DFT results

cubic K2LiAlF6 in Fm-3m by DFT-r2SCAN -> nearest-neighbour Al–F distance 1.82 angstrom, nearest-neighbour Li–F distance 2.09 angstrom, nearest-neighbour K–F distance 2.77 angstrom
Rh3Bi2S2 in C2/m by DFT-r2SCAN -> nearest-neighbour Rh–S distance 2.29 angstrom, nearest-neighbour Rh–Bi distance 2.70 angstrom
B20 PtAl by DFT-r2SCAN -> nearest-neighbour Pt–Al distance 2.60 angstrom
Cu₂CdSiS₄ in I4̄2m, no. 121 by DFT-r2SCAN -> nearest-neighbour Si–S distance 2.15 angstrom, nearest-neighbour Cu–S distance 2.30 angstrom, nearest-neighbour Cd–S distance 2.55 angstrom